DFT results

| Crystal | System | Theory | Remark | Result |
|---|---|---|---|---|
| amorphous InGaZnO4 (cooled at 270 K/ps) | O atom (bonded to 3 In and 1 Ga at 1.95 to 2.20 Å), defect-free, quenched sample 1 | r2SCAN | such values missed their lab check; a learned potential made the glass | nuclear quadrupole coupling constant C_Q of ¹⁷O 1.08 MHz; EFG asymmetry parameter η 0.52 |
| amorphous oxide with a metal composition of In:Ga:Zn = 2:1:1 | O atom (bonded to 1 In, 1 Ga and 1 Zn; 2.65 Å from the defect) at an O vacancy holding two H (charge +2; as one H on metal and a hydroxyl; the missing O was bonded to 2 In and 2 Zn; nearest metals Zn at 1.9 Å, In at 2.2 Å, In at 2.2 Å, Zn at 2.6 Å and Zn at 3.5 Å) | r2SCAN | such values missed their lab check; a learned potential made the glass | nuclear quadrupole coupling constant C_Q of ¹⁷O 4.67 MHz; EFG asymmetry parameter η 0.25 |
| amorphous oxide with a metal composition of In:Ga:Zn = 1:1:2 | O atom (bonded to 1 Ga and 2 Zn; 1.86 Å from the defect) at an O vacancy holding two H (charge +2; as one H on metal and a hydroxyl; the missing O was bonded to 2 In and 2 Zn; nearest metals Zn at 1.8 Å, In at 2.1 Å, In at 2.4 Å, Zn at 3.0 Å and Ga at 3.4 Å) | LAK on r2SCAN geometries | such values missed their lab check; a learned potential made the glass | nuclear quadrupole coupling constant C_Q of ¹⁷O 5.13 MHz |
| amorphous oxide with a metal composition of In:Ga:Zn = 2:2:1 | O atom (bonded to 4 In; 3.25 Å from the defect) at interstitial H (charge -1; as a hydroxyl; nearest metals Ga at 2.3 Å, In at 2.7 Å, Ga at 2.9 Å, In at 2.9 Å and Ga at 2.9 Å) | HSE06 on r2SCAN geometries | such values missed their lab check; a learned potential made the glass; metals trap two of the electrons, and in HSE06 such forms are almost never as stable as charge +1 | nuclear quadrupole coupling constant C_Q of ¹⁷O 3.60 MHz |
| amorphous oxide with a metal composition of In:Ga:Zn = 1:1:4 | O atom (bonded to 3 In and 1 Zn at 1.92 to 2.21 Å), defect-free, quenched sample 2 | r2SCAN with semicore states | such values missed their lab check; a learned potential made the glass | nuclear quadrupole coupling constant C_Q of ¹⁷O 2.43 MHz |
| amorphous ternary oxide containing indium and zinc in a mole ratio of 1 to 5 | O atom (bonded to 1 In and 3 Zn at 1.97 to 2.11 Å), defect-free, quenched sample 2 | r2SCAN | such values missed their lab check; a learned potential made the glass | nuclear quadrupole coupling constant C_Q of ¹⁷O 2.01 MHz; EFG asymmetry parameter η 0.19 |
| amorphous ternary oxide containing indium and gallium in a mole ratio of 1 to 5 | O atom (bonded to 3 Ga; 3.33 Å from the defect) at an O vacancy holding two H (charge +2; as one H on metal and a hydroxyl; the missing O was bonded to 3 Ga; nearest metals Ga at 2.0 Å, Ga at 2.2 Å, Ga at 2.6 Å, Ga at 3.2 Å and Ga at 3.4 Å) | LAK on r2SCAN geometries | such values missed their lab check; a learned potential made the glass | nuclear quadrupole coupling constant C_Q of ¹⁷O -4.20 MHz |
| amorphous oxide with a metal composition of In:Ga:Zn = 3:1:1 | O atom (bonded to 2 In, 1 Ga and 1 Zn; 3.16 Å from the defect) at interstitial H (charge +1; as a hydroxyl; nearest metals Zn at 2.4 Å, In at 2.6 Å, Ga at 2.7 Å, In at 3.1 Å and In at 3.1 Å) | r2SCAN | such values missed their lab check; a learned potential made the glass | nuclear quadrupole coupling constant C_Q of ¹⁷O -2.52 MHz; EFG asymmetry parameter η 0.52 |
| amorphous oxide with a metal composition of In:Ga:Zn = 1:2:1 | O atom (bonded to 2 In and 1 Ga at 1.83 to 2.20 Å), defect-free, quenched sample 3 | HSE06 on r2SCAN geometries | such values missed their lab check; a learned potential made the glass | nuclear quadrupole coupling constant C_Q of ¹⁷O 4.49 MHz |
| amorphous In-Ga oxide (In:Ga = 1:2) | O atom (bonded to 3 In and 1 Ga; 3.39 Å from the defect) at an O vacancy holding one H (charge +1; as H on metal; the missing O was bonded to 2 In and 1 Ga; nearest metals Ga at 1.9 Å, In at 2.2 Å, In at 2.4 Å, Ga at 3.0 Å and Ga at 3.4 Å) | HSE06 on r2SCAN geometries | such values missed their lab check; a learned potential made the glass; the sign means little, as η is near 1 | nuclear quadrupole coupling constant C_Q of ¹⁷O -2.51 MHz |
| amorphous oxide with a metal composition of In:Ga:Zn = 4:2:3 | O atom (of a hydroxyl; neighbours Zn at 1.97 Å (which has 4 O), In at 2.11 Å (5 O); H at 0.967 Å; 0.97 Å from the defect) at interstitial H (charge +1; as a hydroxyl; nearest metals Zn at 2.5 Å, In at 2.6 Å, Ga at 2.6 Å, In at 3.3 Å and Ga at 3.4 Å) | r2SCAN | such values missed their lab check; a learned potential made the glass; includes a lasting rearrangement of the glass | nuclear quadrupole coupling constant C_Q of ¹⁷O -6.16 MHz; EFG asymmetry parameter η 0.64 |
| amorphous oxide with a metal composition of In:Ga:Zn = 1:3:2 | O atom (bonded to 2 In and 1 Ga; 3.66 Å from the defect) at interstitial H (charge -1; as a hydroxyl; nearest metals Ga at 2.4 Å, Zn at 2.5 Å, In at 3.1 Å, Ga at 3.4 Å and Zn at 3.7 Å) | LAK on r2SCAN geometries | such values missed their lab check; a learned potential made the glass; it may ionize in a larger cell; metals trap two of the electrons, and in HSE06 such forms are almost never as stable as charge +1 | nuclear quadrupole coupling constant C_Q of ¹⁷O 3.93 MHz |
| amorphous ternary oxide containing indium and zinc in a mole ratio of 1 to 3 | O atom (bonded to 4 Zn; 2.46 Å from the defect) at interstitial H (charge -1; as H on metal; nearest metals Zn at 1.7 Å, Zn at 1.8 Å, Zn at 2.5 Å, Zn at 2.6 Å and Zn at 3.0 Å) | r2SCAN | such values missed their lab check; a learned potential made the glass; usually not the lowest form at this charge; includes a lasting rearrangement of the glass | nuclear quadrupole coupling constant C_Q of ¹⁷O -2.10 MHz; EFG asymmetry parameter η 0.42 |
| amorphous ternary oxide containing indium and zinc in a mole ratio of 1 to 1 | O atom (bonded to 3 In and 1 Zn; 3.80 Å from the defect) at interstitial H (charge +1; as a hydroxyl; nearest metals In at 2.3 Å, Zn at 2.5 Å, In at 2.6 Å, In at 2.6 Å and In at 2.9 Å) | HSE06 on r2SCAN geometries | such values missed their lab check; a learned potential made the glass | nuclear quadrupole coupling constant C_Q of ¹⁷O 2.62 MHz |
| amorphous In-Ga-Zn oxide (In:Ga:Zn = 10:1:1) | O atom (bonded to 3 In and 1 Zn; 3.96 Å from the defect) at an O vacancy holding one H (charge +1; as H on metal; the missing O was bonded to 3 In; nearest metals In at 2.1 Å, In at 2.3 Å, In at 2.4 Å, In at 2.9 Å and Zn at 3.2 Å) | r2SCAN | such values missed their lab check; a learned potential made the glass | nuclear quadrupole coupling constant C_Q of ¹⁷O 2.52 MHz; EFG asymmetry parameter η 0.42 |